Simulation summary

compound, space group, functional, calculated least direct gap [eV]
monoclinic AlCu3GeS5, "P2_1, monoclinic", r2SCAN, 0.66
orthorhombic B4LaW, "Pbam, orthorhombic", HSE06, 0.22